First-principles data

According to G0W0 with spin-orbit coupling, HgCsSbTe3 in Cc, monoclinic has a calculated band gap of 1.28 eV.
According to HSE06+D3, GaSbCl6 in P2_1/c, monoclinic has a calculated band gap of 4.83 eV.
According to r²SCAN, Ir2VTaSi2 in P-4m2, tetragonal has a calculated band gap of 0.37 eV.
According to HSE06, double perovskite TiMgNd2O6 (remark: 4f levels left out) has a calculated band gap of 5.06 eV.